Simulation summary

r2SCAN+rVV10 run on C2H8NNaO6P2 (space group P-1, No. 2) finished: bulk elastic modulus = 29 GPa
r2SCAN run on MgNb2B6 (space group P6/mmm, No. 191) finished: bulk elastic modulus = 250 GPa
r2SCAN run on BaPdGeSi2 (space group I4mm, No. 107) finished: bulk elastic modulus = 76 GPa
r2SCAN+rVV10 run on Bi4Te5Se (space group C2/m, No. 12) finished: bulk elastic modulus = 31 GPa
r2SCAN run on GdNi4B (space group P6/mmm, No. 191) finished: bulk elastic modulus = 171 GPa
r2SCAN+rVV10 run on Te3Cl2 (space group P21/c) finished: bulk elastic modulus = 19 GPa
r2SCAN run on YAg8Al4 (space group I4/mmm, No. 139) finished: bulk elastic modulus = 101 GPa
r2SCAN run on La2CoCuAg (space group P21/m, No. 11) finished: bulk elastic modulus = 53 GPa
r2SCAN run on La3Mn4Sn4 (space group Immm, No. 71) finished: bulk elastic modulus = 66 GPa
r2SCAN+rVV10 run on Ba2LaGeSe5 (space group Cmc21, No. 36) finished: bulk elastic modulus = 38 GPa
r2SCAN run on NaBa4Al2B8O18Cl3 (space group P42nm, No. 102) finished: bulk elastic modulus = 62 GPa
r2SCAN run on KCN7 (potassium 5-azidotetrazolate) (space group P21/c, No. 14) finished: bulk elastic modulus = 15 GPa
r2SCAN run on LiPdGaO4 (space group Imma, No. 74) finished: bulk elastic modulus = 133 GPa
r2SCAN run on Bi6ZnO7(PO4)2 (space group C2, No. 5) finished: bulk elastic modulus = 58 GPa
r2SCAN run on MnNi5Zn2 (space group I4/mmm, No. 139) finished: bulk elastic modulus = 174 GPa
r2SCAN run on Ca2Ir4ZnP3 (space group P-4m2, No. 115) finished: bulk elastic modulus = 174 GPa
r2SCAN+U+rVV10 run on MnN2F4 (space group C2/m, No. 12) finished: bulk elastic modulus = 18 GPa
r2SCAN run on Rh2Cu2Zn3 (space group R-3m, No. 166) finished: bulk elastic modulus = 167 GPa
r2SCAN run on Sc4Cu2ZnAl (space group R-3m, No. 166) finished: bulk elastic modulus = 88 GPa
r2SCAN+rVV10 run on Ba2SnP2 (space group P21/c, No. 14) finished: bulk elastic modulus = 39 GPa
r2SCAN+rVV10 run on ZnMnTe2 (space group P-4m2, No. 115) finished: bulk elastic modulus = 47 GPa
r2SCAN run on La2CuAg (space group Pmc21, No. 26) finished: bulk elastic modulus = 52 GPa
r2SCAN run on ScZnIn2 (space group P4/mmm, No. 123) finished: bulk elastic modulus = 75 GPa
r2SCAN run on Pt6InGa (space group P4/mmm, No. 123) finished: bulk elastic modulus = 229 GPa
r2SCAN run on Y2ScPd3 (space group P-3m1, No. 164) finished: bulk elastic modulus = 101 GPa
r2SCAN run on Cu3Au-type PdCu3 finished: bulk elastic modulus = 169 GPa
r2SCAN run on Cr3Pd12Zn (space group P4/mmm) finished: bulk elastic modulus = 170 GPa
r2SCAN run on Y4ScMg5 (space group P4/mmm, No. 123) finished: bulk elastic modulus = 46 GPa
r2SCAN run on SrCu6Al (space group Immm) finished: bulk elastic modulus = 70 GPa
r2SCAN run on ZrGe2 (zirconium digermanide) (space group Cmcm, No. 63) finished: bulk elastic modulus = 117 GPa
r2SCAN run on BaLa4Au5 (space group P4/mmm, No. 123) finished: bulk elastic modulus = 63 GPa
r2SCAN+U run on Zn3Mn2Ta4O16 (space group P1, No. 1) finished: bulk elastic modulus = 125 GPa